Task: estimate the r2SCAN+rVV10 result for α-In2Se3-type monolayer Ga2SSe2 (S-Ga-Se-Ga-Se, bottom to top) (the polar form is the one with its fourfold metal below, uniform polarization reversal at fixed lattice, starting with the fourfold metal below and sixfold above, s is the path length over all atoms) (remark: not checked against measurements).
Answer: middle anion height relative to the mean metal height, up positive, at s = 4.3 Å -0.35 Å